Simulation summary

behierite (TaBO₄), temperature: 300, grain: 20 by DFT-r2SCAN -> lattice thermal conductivity along c at 300 K by the Boltzmann equation in r2SCAN 51.97 W/(m K)